First-principles data

PBEsol Born charges predicts that the cell's unreacted O-H bonds (1, held in place) around the step O-H* + HfCl4 → O-HfCl3* + HCl on dried non-crystalline SiO2 with strained, surface-exposed Si and an areal density of 1.4 free OH per nm² (1.5 nm² supercell) (remark: not checked against measurements; one small patch, and a learned potential made the glass; rough, from few k-points) has an integrated molar absorption coefficient summed over their IR stretching bands (before the step, field normal to the surface) of 0.0 km/mol.